Simulation summary

NbPd2Al in P4/mmm
functional: OFR2
D(E) averaged from about 0.2 eV below to about 0.2 eV above EF: 0.601 states/eV per atom
avg. Fermi velocity vF: 4.778 10⁵ m/s

tetragonal Al4As3Sb in P-4m2
functional: r2SCAN
median of the optical transition energies: 4.558 eV

CuCdGe2As4 in I-4
functional: HSE06
computed energy band gap: 0.00 eV

tetragonal NiRhTa4 in I422
functional: MACE-MPA-0 (machine-learned potential)
volume: 16.5 Å³/atom

PbLa2ZrO6 in R32
functional: SevenNet-0 (machine-learned potential)
remark: without LO-TO splitting
top zone-centre optical mode: 667 cm⁻¹

orthorhombic Co3NiSi4Ti2 in C222
functional: HSE06
D(E) averaged from about 0.2 eV below to about 0.2 eV above EF: 0.372 states/eV per atom

cubic CSe2 in Pa-3
functional: r²SCAN+D3(BJ)
mh* (harmonic average over directions): 1.225 mₑ
polycrystalline shear modulus in the Voigt-Reuss-Hill approximation: 3.32 GPa
Hill Young's modulus EH: 8.60 GPa
second-order elastic constant C11: 10.21 GPa
second-order elastic constant C12: 5.37 GPa

hexagonal AgF2H in P6_3/mmc, +2.4% equibiaxial strain in (0001), other strain components zero
functional: HISS
remark: doubtful
mh* (harmonic average over directions): 5.066 mₑ